- CaPd2In7 in I4/mmm: vdW-DF-cx average DOS within approximately ±0.4 eV of the Fermi level 0.375 states/eV per atom
- Co₅CuAl₆ in Cmmm, #65, (010) surface plane, film thickness 6.1 Å: vdW-DF2 total magnetic moment per atom 0.00 μB/atom
- Ga₃AlP₂Sb₂ in C2, #5, Ge_P, 1/8 substitution: r2SCAN+D3(BJ)+SOC calculated max. energy gap near EF 0.908 eV, calculated E_gap (HOMO-LUMO) 0.000 eV
- Ca2Ag4Zn3Al in C222: r2SCAN+SOC (remark: doubtful) average DOS within approximately ±0.4 eV of the Fermi level 0.398 states/eV per atom
- AuInSn in F-43m: r2SCAN+SOC average DOS within approximately ±0.2 eV of the Fermi level 0.335 states/eV per atom, mean magnitude of the group velocity on the Fermi surface 10.57 10⁵ m/s
- HfFeRhAl in F4̄3m, #216, (110) surface plane, film thickness 8.6 Å: HSE06 hybrid DFT (remark: doubtful) work function 4.19 eV
- MgSc₄Zr in P4/mmm, #123, (110) surface plane, film thickness 11.3 Å: WC work function 2.46 eV
- Fe4PtNi, (110) film, about 8 Å thick (on the ordered crystal's own axes), with Cu for the outermost Fe: DFT (PBEsol) average DOS within approximately ±0.2 eV of the Fermi level 0.751 states/eV per atom, spin polarization near EF -51.81 %, largest single-site spin moment (m_max) 2.739 Bohr magnetons
- Y₂SbTe in R3̄m, #166: MS-B86bl average DOS within approximately ±0.4 eV of the Fermi level 0.385 states/eV per atom
- Li₆S₂Se in I4/mmm, #139: DFT (PBEsol) (remark: without LO-TO splitting) maximum zone-center phonon frequency (no LO-TO splitting) 480 cm-1
- B2 YAl, (110) surface plane, film thickness 5.0 Å: MACE-MPA-0 (machine-learned potential) E_surf 1.05 J m-2
- Zr₆RhAs₂ in P31m, #157, neutral As_Zr (14-fold site), 27-atom simulation cell: r2SCAN+D3(BJ) average DOS within approximately ±0.4 eV of the Fermi level 0.649 states/eV per atom